Task: estimate the r²SCAN result for SrCuGa (P6_3/mmc).
Answer: cell volume per atom 23.8 Å3/atom

Task: estimate the GLLB-SC result for Zn6SSe2Te3 (P3m1).
Answer: CBM effective mass 0.13 m0

Q: What does optPBE-vdW give for Ag2Al2Se3S (C2)?
A: The formation enthalpy is -0.71 eV atom⁻¹.

Q: What does HSE give for La2NiAs2 (I4/mmm)?
A: The wavenumber of the lowest-lying optical phonon at the Brillouin zone centre (negative if imaginary) is 51.03 cm-1.

Q: What does r²SCAN give for Sr2LuPO6 (Fm-3m) (started as R-3)?
A: The energy difference ΔE with respect to the Fm-3m phase is 0.00 meV per atom.

Task: estimate the MACE-MPA-0+D3(BJ) (machine-learned potential) result for TiSn2S5Se (P3m1).
Answer: wavenumber of the lowest-lying optical phonon at the Brillouin zone centre (negative if imaginary) 24.08 cm-1

Q: What does GGA-PBEsol give for Mg4OTe3 (R3m)?
A: The hole conductivity effective mass (directional harmonic mean) is 0.371 m0.

Task: estimate the r²SCAN result for SrNiSO6 (P312).
Answer: hole conductivity effective mass (directional harmonic mean) 2.511 m0

Q: What does rVV10 give for VSe2 (R3m) (remark: without LO-TO splitting)?
A: The maximum zone-center phonon frequency (no LO-TO splitting) is 317 cm-1.

Q: What does TASK give for Ta4Cu3 (P6/mmm)?
A: The electronic density of states near the Fermi level (within about 0.2 eV) is 0.664 states/eV per atom.

Task: estimate the GGA-PBEsol result for LaYO3 (P3m1) (1 + 1 superlattice).
Answer: cell volume per atom 14.6 Å3/atom

Q: What does r²SCAN give for TiIrAg2 (P4/mmm)?
A: The electronic density of states near the Fermi level (within about 0.2 eV) is 0.667 states/eV per atom, the ⟨vF⟩ is 3.052 10⁵ m/s, the spin polarization near EF is 47.12 %, the maximum site-projected spin moment is 0.699 Bohr magnetons, the free-carrier plasma energy averaged over all directions is 3.918 eV and the free-carrier plasma energy in the ab plane is 4.325 eV.

Task: estimate the PET-OMAD-S (machine-learned potential) result for Y6P3TeS2 (C2/m) (+2.25% shear strain between [100] and [010]).
Answer: strain energy per atom 1.856 meV per atom and shear stress 1.190 GPa

Q: What does r²SCAN give for OsSi4Sb4 (P1) (remark: doubtful)?
A: The CBM effective mass is 0.25 m0.

Task: estimate the GAM result for YCuSeTe (R-3m).
Answer: cell volume per atom 30.4 Å3/atom

Task: estimate the BLYP result for WC-type HfS (P-6m2) (-1.2% biaxial strain in the (11-20) plane).
Answer: computed band gap 0.00 eV